Computed values

When cubic Nb3 Sb2 Te5 (#217) is calculated with HSE06, the calculated minimum direct band gap is 1.50 eV and the calculated Eg (with SOC) is 1.17 eV.

We ran r²SCAN+U on monoclinic Cd1 F5 Ni1 (#15) and found that its max. atomic moment is 0.93 Bohr magnetons, its magnetization is 0.00 T and its lowest energy among non-FM spin configurations, referenced to FM is -34 meV per magnetic atom.

We ran r²SCAN+rVV10 on triclinic In(OH)₂F·H₂O (#2) and found that its magnetic moment per atom is 0.00 μ_B/atom.

When triclinic Co7 Li11 Mn2 O20 (#2) is calculated with r²SCAN+U, the cell volume per atom is 8.0 Å³ per atom.